Simulation summary

| Crystal | Space group | System | Theory | Remark | Static permittivity | observed |
|---|---|---|---|---|---|---|
| Mg3InGaO6 | #160 | - | r2SCAN+D3(BJ)-ATM | - | 8.4 | - |
| BaLa2ZnTe5 | #140 | - | DFT-r2SCAN | doubtful | 25.0 | - |
| wolframite-type magnesium tungstate | - | sheared by +1.12% between the [100] and [010] axes | DFT-PBEsol | - | 13.8 | unstrained MgWO4 (P2/c): static permittivity = 18 (298 K, eps22 component, 5-500 kHz) |
| cesium niobate | #160 | - | DFT-PBEsol | - | 13.3 | - |
| Rb2PdS2 | #71 | - | DFT-r2SCAN | - | 8.4 | - |
| Na2CdCl4 | #65 | - | r2SCAN+D4 | - | 5.3 | - |
| ordered Cs0.5Rb0.5NaTiO3 | #38 | +3.6% [100] uniaxial strain | DFT-r2SCAN | - | 12.1 | - |
| Ge3N4 | P31c | - | DFT-PBEsol | - | 10.0 | Ge3N4 (phase not stated): static permittivity = 6.5 (film) |
| CaPdF6 | Fm-3m | +2% biaxial strain in the (111) plane | DFT-r2SCAN | - | 4.5 | - |
| LaAlO3 | Imma | on the lattice of YAlO3 | DFT-r2SCAN | - | 21.0 | unstrained LaAlO3 (phase not stated): static permittivity = 25 (at microwave frequencies) |
| CdB2ZrS3O3 | #1 | - | DFT-r2SCAN | - | 11.3 | - |
| reidite (zirconium silicate) | - | at p = 15 GPa | DFT-PBEsol | - | 15.1 | ZrSiO4 (zircon, I41/amd) at ambient pressure: static permittivity = 12 (293 K) |